tetragonal BaLi2O4Si in I-42m by HLE16 -> mean electron effective mass 0.63 m_e
rhombohedral Ca4MgTe5 in R-3m by PBEsol -> mean electron effective mass 0.36 m_e
rhombohedral BiCsS2 in R3m by HSE06 -> mean electron effective mass 0.25 m_e
orthorhombic AlMg2N4Sb in Pmn21 by HSE06 -> mean electron effective mass 0.26 m_e
γ-Ge4O9Pb, +2.4% uniaxial deformation along [100] by LAK (remark: doubtful) -> mean electron effective mass 1.90 m_e
C8H8Br4 in P21/c by rVV10 (remark: doubtful) -> mean electron effective mass 2.24 m_e
trigonal F6MgSn in P312 by r²SCAN -> mean electron effective mass 0.63 m_e
cubic Br3MnTl in Pm-3m, in the unit cell of TlMnCl3 by EV93 (remark: doubtful) -> mean electron effective mass 1.17 m_e
RbGaHf2O6 in P4/mmm, +1.5% biaxial strain in the (110) plane by r²SCAN -> mean electron effective mass 0.48 m_e
rhombohedral Cd5SSeTe3 in R3m, (0001) plane strained biaxially by +4.5% by PBEsol -> mean electron effective mass 0.06 m_e
YSc2Ga2N5 in I4/mmm by r²SCAN (remark: doubtful) -> mean electron effective mass 0.43 m_e
orthorhombic Cu2S2TeTi in Imm2 by r²SCAN (remark: doubtful) -> mean electron effective mass 2.17 m_e
cubic Mg6O8Sn in Fm-3m, (001) plane strained biaxially by -0.75% by LAK -> mean electron effective mass 0.36 m_e
orthorhombic Ba5O14SrTi4 in Amm2, under 1.5 GPa by r²SCAN -> mean electron effective mass 0.67 m_e
orthorhombic Al2AsP in Pmn21, -2.4% uniaxial deformation along [010] by PBEsol -> mean electron effective mass 0.33 m_e
orthorhombic BeN2Si in Pna21, (001) plane strained biaxially by -0.75% by PBEsol -> mean electron effective mass 0.47 m_e
MgBe4SSe4 in R3m by EV93 -> mean electron effective mass 0.42 m_e
triclinic Cl4SW in P-1 by LDA -> mean electron effective mass 2.45 m_e
tetragonal AlCd2LiSe4 in I-4 by rSCAN -> mean electron effective mass 0.19 m_e
tetragonal CdCs2GeTe4 in I-42m by SCAN -> mean electron effective mass 0.45 m_e
tetragonal AlGaRe2Si2 in I-4m2 by PBEsol (remark: doubtful: the gap is so narrow that the bands may be inverted) -> mean electron effective mass 0.51 m_e
tetragonal Cd2GeN4Si in I-42m by PBEsol -> mean electron effective mass 0.14 m_e
cubic Cl6KV in F-43m, +2% uniaxial deformation along [111] by r²SCAN (remark: doubtful) -> mean electron effective mass 1.95 m_e
trigonal Hf2S2Se4Sn in P3m1, under 1 GPa by OFR2 -> mean electron effective mass 0.44 m_e